Simulation summary

[r²SCAN] orthorhombic TiSi2 (titanium disilicide) [Fddd], C54, cell axes b < a < c, all-round equal tensile stress (remark: past the first instability in r2SCAN): shortest interatomic distance d(Ti–Si) at the highest stress for pairs that were neighbours before straining = 2.75 Å, longest Ti-Si distance at maximum stress among pairs that are neighbours in the undeformed lattice = 3.20 Å, minimum Si–Si distance at maximum stress among atoms that are neighbors in the unstrained crystal = 2.66 Å, largest separation of initially neighboring silicon atoms at the highest stress reached = 3.14 Å